Calculated properties

* dissociation of SiH3Cl* into SiH2Cl* and H* on the Si-terminated (112) surface of tetragonal WSi2 precovered with 9.6 Si/nm², 1.24 nm² cell: rev-vdW-DF2 (remark: not checked against measurements; the surface itself rearranges) ΔrE for separately adsorbed species -0.79 eV
* amorphous In-Zn oxide (In:Zn = 1:5), O atom (bonded to 1 In and 3 Zn; 3.58 Å from the defect) at interstitial H (charge +1; as a hydroxyl; nearest metals Zn at 2.2 Å, Zn at 2.3 Å, Zn at 2.4 Å, Zn at 2.5 Å and Zn at 2.6 Å): r2SCAN meta-GGA (remark: not checked against measurements; a learned potential made the glass; without the cell's charged background, about 0.2 eV higher per unit of positive charge; with the core hole its sign may differ) initial-state contribution to the O 1s binding energy shift from the average over O atoms in the defect-free film 0.46 eV, initial-state oxygen 1s core-electron binding energy minus that of the same atom without the defect -0.15 eV